Calculated properties

freestanding (111)-oriented cubic fluorite CeO2 (Fm-3m) film 5 cation layers thick, in-plane lattice: relaxed, reference area: as cut, surfaces: bare
functional: one-shot HSE06 on r²SCAN+rVV10 orbitals and geometries
remark: not checked against measurements
surface energy γ (mean of both faces): 0.69 J/m²
energy above bulk fluorite (Fm-3m): 219.2 meV per cation

free-standing ZrO2 slab (parent phase: non-polar orthorhombic Pbcn, orientation: (010), cation layers: 6), Miller indices referred to a 5.0 × 5.6 × 5.2 Å cell, 2 H2O adsorbed per 26 Å² surface cell on each side
functional: HSE06 on r²SCAN+rVV10 geometries
remark: the same calculation in r2SCAN+rVV10 missed its lab check; the Pbcn crystal isn't quite a minimum; it may have no barrier to the lower form; only metastable
surface energy γ (mean of both faces, relative to the crystal and free H2O at 0 K): 0.01 J/m²

antipolar o-Hf0.5Zr0.5O2 (100) film (Pbca, freestanding, 6 cation layers thick), Miller indices referred to a 10.0 × 5.2 × 5.1 Å cell, alternating Hf and Zr planes, 1 NH3 adsorbed per 27 Å² cell on each surface
functional: r²SCAN+rVV10
remark: not checked against measurements
surface energy γ (mean of both faces, relative to the crystal and free NH3 at 0 K): 1.23 J/m²
E − E_ref (ref.: bulk monoclinic P21/c with isolated NH3 at 0 K): 359.8 meV per cation
ΔE_bulk of the parent phase relative to the m-phase (P21/c): 21.6 meV per cation